amorphous InGaZnO4 of low density (4.75 g/cm³), O atom (neighbours Zn at 1.85 Å (which has 3 O), Ga at 1.90 Å (4 O), In at 2.12 Å (3 O); 2.68 Å from the defect) at an O vacancy (charge 0; the missing O was bonded to 2 In and 1 Zn; nearest metals In at 2.1 Å, In at 2.2 Å, Zn at 2.5 Å, Zn at 2.8 Å and Zn at 3.6 Å), 1 eV broadening, energy scale calibrated to ZnO's measured peak by LAK with a full core hole on r2SCAN geometries (remark: not checked against measurements; a learned potential made the glass) -> O K-edge XANES peak height (absolute cross section, peak 1 of 3) 1.07 Mb, O K-edge XAS intensity at the top of peak 2 of 3 (as a cross section) 0.61 Mb, photoabsorption cross-section σ at the 3rd of 3 O K-edge peaks 0.45 Mb
rearranged form of amorphous SiO2 with F, one impact of a neutral 5 eV H atom, normally incident, aimed 0.56 Å from F at depth 1.4 Å and 0.92 Å from Si at depth 2.3 Å, substrate temperature 0 K, depths relative to the highest substrate atom, negative above it by r2SCAN molecular dynamics (remark: one trajectory, not a mean; a learned potential made the glass) -> projectile depth at 0.3 fs -1.40 Å, projectile depth at 2.3 fs -0.77 Å, projectile depth at 4.4 fs -0.15 Å, projectile depth at 6.7 fs 0.47 Å, projectile depth at 8.6 fs 0.79 Å, projectile depth at 10.3 fs 0.88 Å
gas-phase dissociation SnH2(thf) → SnH(thf) + H, thf: tetrahydrofuran by CCSD(T)//ωB97X-D3(BJ) (remark: not checked against measurements) -> BDE at 0 K 2.77 eV
Mo(110) with half a monolayer of O adsorbed at three-fold hollows in a (2×1) pattern, B atom (in BH3; bonded to 3 H, and to O and Mo of the surface) of reacted B2H6 (split into B2H5 (on Mo and O) and H (on Mo)), coverage = 0.89/nm2 by r2SCAN ΔSCF on r2SCAN+rVV10 geometries (remark: its lab check passed, but had no case like this; other products may be lower) -> B 1s binding energy (referenced to the Fermi level, calibrated to one measured line) 189.87 eV
a 2-atom Ru cluster on β-Si3N4(10-10) with 4.5 NH2 and 4.5 NH per nm², lowest form found, unreacted with the surface by HSE06+D3(BJ)//r2SCAN+rVV10 (remark: the same calculation in r2SCAN+rVV10 missed its lab check; may include a change of the surface itself) -> binding energy per atom relative to free atoms (positive = bound) 2.30 eV
amorphous Ga2O3 (a-Ga2O3), H atom (neighbours Ga at 1.68 Å (which has 4 O), Ga at 2.00 Å (4 O); nearest O at 2.48 and 2.52 Å) at an O vacancy holding one H (charge 0; as H on metal; the missing O was bonded to 3 Ga; nearest metals Ga at 1.8 Å, Ga at 2.0 Å, Ga at 2.6 Å, Ga at 2.7 Å and Ga at 3.0 Å) by HSE06 on r2SCAN geometries (remark: not checked against measurements; a learned potential made the glass; it may ionize in a larger cell; this form is never the stable one in HSE06) -> ¹H isotropic hyperfine parameter a 9.5 MHz, smallest-magnitude principal value of the ¹H hyperfine tensor 7.7 MHz, intermediate-magnitude principal value of the ¹H hyperfine tensor 8.7 MHz, ¹H A-tensor principal value (largest by absolute value) 12.0 MHz
a free-standing (0001) film of 4 cation layers cut from wurtzite (P63mc) AlN, 2×2 cell, with 3 × (OH⁻ added on the positive face and H⁺ added on the negative face) per 33 Å² cell by HSE06 on r2SCAN+rVV10 geometries (remark: not checked against measurements; rough, as the bare film leaves this phase) -> ΔE per surface charge pair added by H2O uptake, vs. the bare slab (negative if favorable) -3.130 eV
WOCl4 adsorbed on a bare anatase TiO2(101) slab, molecular adsorption, coverage 0.86 nm⁻² by HSE06-D3//r2SCAN+rVV10 (remark: not checked against measurements; partly dissociated, with a bond stretched by over 18%; at best metastable, as a reacted form is lower in r2SCAN+rVV10) -> energy of adsorption, negative when adsorption is favorable -2.01 eV
monoclinic HfO2 [P21/c, monoclinic], F–N complex (F_O–N_O), charge +1, spin 1/2, on the O site with 3 Hf at a mean 2.08 Å and the O site with 3 Hf at a mean 2.08 Å, about C1 symmetry, nucleus: N with 3 Hf at 2.10 to 2.18 Å, part of the defect and with the most spin by HSE06 (remark: this charge is never the stable one) -> Np↑ − Np↓ in the atom's PAW sphere 0.510 electrons
a-InZnO (In:Zn = 1:2), O atom (neighbours Zn at 1.99 Å (which has 5 O), Zn at 2.00 Å (4 O), Zn at 2.01 Å (4 O), In at 2.15 Å (5 O); 2.54 Å from the defect) at interstitial H (charge -1; as H on metal; nearest metals Zn at 1.6 Å, Zn at 1.8 Å, Zn at 2.3 Å, Zn at 3.1 Å and In at 3.3 Å) by r2SCAN (remark: not checked against measurements; a learned potential made the glass; usually not the lowest form at this charge; includes a lasting rearrangement of the glass; without the cell's charged background, about 0.2 eV higher per unit of positive charge; with the core hole its sign may differ) -> O 1s XPS binding energy shift (initial-state approximation) referenced to the mean of all O sites in the defect-free film -0.40 eV, O 1s binding energy shift without final-state effects, relative to the same atom in the absence of the defect -0.47 eV
otherwise H-saturated Si(110) surface, band of the Ge-H stretch of GeH bonded to three Si (one mode per cell) at the reacting site before the step Cl* + H* → HCl(g) (at two bonded surface atoms (Si-Cl and Ge-H)), in-plane cell area of 1.3 nm² by rev-vdW-DF2 -> harmonic vibrational wavenumber ν̃ 1983 cm^-1
clean W(110), reaction Mo(CO)6 → Mo(CO)5* + CO* at a full inhibitor layer of benzenethiol (bound by PhSH → C6H5* + S* + ½ H2; 2.0 per nm²), surface cell area 1.48 nm², p = 10 Pa by transition-state theory on rev-vdW-DF2//r2SCAN+rVV10 (remark: not checked against measurements; with estimated vibrations) -> log10 of the first-order rate constant for reaction of the adsorbed species, in s⁻¹, at 250 °C 1.5
Ti(N(CH3)2)4 adsorbed on Si/Ti-terminated C54-TiSi2(131) (axes a < b < c) by detailed balance with unit sticking on rev-vdW-DF2 (remark: this method missed its lab check on binding energies; some starts fell apart, so it may be short-lived) -> log₁₀ of the desorption rate coefficient in s⁻¹ at 200 °C -4.7, log₁₀ of the desorption rate coefficient in s⁻¹ at 300 °C 0.3, log₁₀ of the desorption rate coefficient in s⁻¹ at 400 °C 3.8
wurtzite ZnO, Zn vacancy, charge -1, spin 1/2, about Cs symmetry, nucleus: Zn with 4 O at 1.96 to 1.98 Å, 3.56 Å from the atom with the most spin by HSE06 (remark: the isotropic part lacks core polarization) -> ⁶⁷Zn HFC tensor eigenvalue of least magnitude -1.61 MHz, ⁶⁷Zn HFC tensor eigenvalue of intermediate magnitude -1.78 MHz, ⁶⁷Zn principal hyperfine coupling constant (largest in magnitude) -2.00 MHz
4H-SiC, Co interstitial, total magnetization (μB): 1 for q = 0, 0 for q = -1 by HISS (remark: one charge is never the lowest (negative U); such values missed their lab check) -> ΔE_rel at q = 0, initial geometry q = -1 0.39 eV, SHR in charge state 0, from the geometry of charge state -1 5.7, effective phonon energy ħΩ in charge state 0, along the 0/-1 configuration coordinate 61 meV, ΔE_rel at q = -1, initial geometry q = 0 0.37 eV, SHR in charge state -1, from the geometry of charge state 0 5.3, effective phonon energy ħΩ in charge state -1, along the 0/-1 configuration coordinate 61 meV
2H-WSe2 [P63/mmc], Na on W's site by HSE06 -> PL FWHM (300 K, hole capture, initial charge -2) 0.15 eV
single vanadium adatom on suspended monolayer GaS without defects, adatom at its binding site by r2SCAN+rVV10 (remark: this method missed its lab check) -> atom-to-midplane distance of the sheet 3.27 Å
hydroxylated monoclinic ZrO2(-111), with 4.5 bridging OH per nm², carrying the product of O-H* + Ru(tmm)(CO)3 → O-Ru(CO)3(tmm·H)*, reaction Ru(CO)3(tmm·H)* + H2 → Ru(CO)2(tmm·H)(H2)* + CO, A = 1.33 nm² per cell by optB88-vdW//r2SCAN+rVV10 (remark: not checked against measurements; a lower path may exist; the ligand could probably leave far faster unaided) -> Ea from the adsorbed state 0.92 eV, ETS relative to the separated reactants 0.76 eV
[WO2(C3H2O4)(OH)2]2− in water, distorted octahedral, singlet, ligand bound by 2 carboxyl O; ligand, in any protonation state: malonate by ωB97M-V/SMD//B3LYP-D4 with no outer waters -> orbital energy of the HOMO -9.780 eV, energy of the lowest unoccupied molecular orbital (which may be diffuse) 0.896 eV, Gibbs energy of solvation in a continuum solvent -790.0 kJ/mol, dipole moment about the center of mass 3.25 D
gas-phase reaction Al(CH3CH(CH2)CH3)2(MeCp) → AlH(CH3CH(CH2)CH3)(MeCp) + CH3C(CH2)CH3 by PBE0-D3(BJ) (remark: the same calculation in ωB97M-V missed its lab check on main-group barriers) -> single-step activation enthalpy at 298 K 130.6 kJ/mol, activation entropy at 298 K and 1 bar (one step) -13 J/(mol K)
gas-phase dissociation TaEtCl3 → TaCl3 + C2H5 by PBE0-D3(BJ)//ωB97X-D3(BJ) (remark: not checked against measurements; a ground state's spin is unsure) -> BDE at 0 K 2.72 eV
amorphous In-Ga-Zn oxide (In:Ga:Zn = 3:1:2), O atom (bonded to 2 In and 2 Zn at 1.96 to 2.14 Å), defect-free, quenched sample 5 by r2SCAN with semicore states (remark: such values missed their lab check; a learned potential made the glass) -> ¹⁷O quadrupole coupling constant (C_Q) -2.27 MHz
uncovered TiN(100) compared with amorphous SiO2 having an OH density of 4.1 nm⁻², initial uptake of Mo(C6H6)2 after the inhibitor butanethiol (100 Pa; a full layer wherever it stays), precursor partial pressure 10 Pa by transition-state theory on rev-vdW-DF2//r2SCAN+rVV10 (no better than guessing on published processes) (remark: this method missed its lab check on sticking probabilities; first steps on ideal surfaces, not a film's selectivity; one patch of a glass that a learned potential made; the limits are for a further step that takes 1 s or no time; the slab has a lower form; this approach missed its lab check on selectivity; uptake on SiO2 may be too low; uptake on TiN(100) may be too low) -> lower limit of log10 of the uptake rate on TiN(100) over that on SiO2 at 150 °C -67.4, lower limit of log10 of the uptake rate on TiN(100) over that on SiO2 at 250 °C -54.4, lower limit of log10 of the uptake rate on TiN(100) over that on SiO2 at 350 °C -45.6, upper limit of the common logarithm of the ratio of the uptake rate on the (100) surface of TiN to that on SiO2 at 150 °C -64.0, upper limit of the common logarithm of the ratio of the uptake rate on the (100) surface of TiN to that on SiO2 at 250 °C -49.1, upper limit of the common logarithm of the ratio of the uptake rate on the (100) surface of TiN to that on SiO2 at 350 °C -38.9
an adlayer of CN on Si-terminated MnP-type RhSi(011) (axes b < a < c), 1.58 nm² cell by r2SCAN+rVV10//rev-vdW-DF2 (remark: not checked against measurements; the surface itself rearranges; lies above a mixture of thinner and denser layers in rev-vdW-DF2) -> integral formation energy per adsorbate at 8.8 nm⁻² coverage, vs. CH4(g), NH3(g) and H2(g) 3.08 eV